| Crystal | Space group | System | Theory | Remark | Result | measured |
|---|---|---|---|---|---|---|
| β-molybdenum diboride | - | under 5 GPa | DFT-r2SCAN | without LO-TO splitting | highest Γ-point phonon frequency 937 cm^-1 | - |
| Pb4CdSTe4 | R-3m, rhombohedral | - | PET-OMAD-S (machine-learned potential) | - | lowest zone-center optical phonon frequency (negative if imaginary) 30.69 cm^-1 | - |
| CaTe2 | I4/mcm, tetragonal | - | PET-OMAD-S (machine-learned potential) | - | bulk modulus K 39 GPa | - |
| CuAl2-type iron digermanide | - | under 6 GPa | DFT-r2SCAN | - | volume per atom 14 Å³/atom | - |
| BaScGeF | P4/nmm | +1% biaxial strain in the (110) plane | DD-r2SCANH | - | theoretical smallest valence-to-conduction band gap at the same k-point 1.678 eV | - |
| A-lanthanum(III) oxide | - | uniaxial strain ε = +1.5% along [11-20] | DFT-r2SCAN | - | lowest zone-center optical phonon frequency (negative if imaginary) 101.8 cm^-1; average ε∞ 4.452; mean long-wavelength refractive index 2.110 | unstrained La2O3 (P-3m1): electronic permittivity 4 (from refractive index squared), refractive index 2 |
| TaZn7 | Fm-3m, cubic | - | DFT-HSE06 | doubtful: it includes the strain energy of another functional's geometry | formation energy per atom 0.0 eV/atom | - |
| SrH2PbO2BrCl | Cm, monoclinic | - | r2SCANh | - | theoretical smallest valence-to-conduction band gap at the same k-point 4.463 eV | - |
| B2PAs | P-4m2 | - | TM | - | formation energy per atom -0.2 eV/atom | - |
| LiC2S2 | C2/m | - | DFT-PBEsol | - | lowest zone-center optical phonon frequency (negative if imaginary) 45.49 cm^-1 | - |
| V2MoP3 | R32, rhombohedral | - | DFT-PBEsol | - | N(E) within ~0.4 eV of EF 0.488 states/eV per atom; VRH shear modulus G 132.3 GPa; polycrystalline Young's modulus (Hill) 326.6 GPa; Γ-point frequency of the computational cell's topmost phonon branch 418.9 cm^-1; E_mix (ref. MoP and VP, both P-6m2) -11.31 meV per atom; Voigt-Reuss-Hill Poisson ratio ν_VRH 0.234 | - |
| Ba2OBrI | C2/m, monoclinic | - | DFT-PBEsol | doubtful | conduction-band effective mass 0.87 m0 | - |
| LiAuSb2 | C2/m | - | DFT-HSE06 | - | theoretical band gap 0.0 eV | - |
| AgBPbO4 | I-4 | on the lattice of AgBGeO4 | DFT-PBEsol | - | theoretical band gap 0.0 eV | - |
| In2Al3P2Sb3 | R3m, rhombohedral | - | DFT-r2SCAN | - | formation energy per atom -0.3 eV/atom | - |
| ordered RuAl0.75In2.25 | P1, triclinic | +1.2% isotropic strain within the (001) plane | r2SCAN+D3(BJ)-ATM | - | volume per atom 21 Å³/atom | - |
| TaCo2In | Fm-3m, cubic | constrained to the TaRu2In lattice | DFT-PBEsol | - | lowest zone-center optical phonon frequency (negative if imaginary) 119.7 cm^-1 | - |
| lanthanum diselenide | Immm, orthorhombic | +2.25% biaxial (010) strain at constant perpendicular cell length | DFT-r2SCAN | - | lowest zone-center optical phonon frequency (negative if imaginary) -48.77 cm^-1; average ε∞ 6.315; mean long-wavelength refractive index 2.513 | - |
| CuHgGaTe3 | Cm | - | vdW-DF-cx | - | volume per atom 30 Å³/atom | - |
| stannic sulfide | Pa-3, cubic | - | PET-OMat-S (machine-learned potential) | - | volume per atom 27 Å³/atom | - |
| KRbLi2Te2 | P4mm | - | DFT-r2SCAN | - | lattice parameter a 4.899 angstrom; lattice parameter c 7.857 angstrom; density ρ 3.466 g/cm^3; average nearest-neighbor distance 3.114 angstrom; average distance from K to its 14 nearest neighbors 3.852 angstrom | - |
| Hg2SeTe | Pmn21 | - | MN12-SX | - | theoretical band gap 0.0 eV | - |
| Zr3PtS3Se5 | P3m1, trigonal | - | r2SCAN+rVV10 | doubtful | lattice parameter c 23.49 angstrom | - |
| B7NAs6 | I-4m2, tetragonal | constrained to the B7NP6 lattice | r2SCAN+D3(BJ) | - | theoretical smallest valence-to-conduction band gap at the same k-point 0.168 eV | - |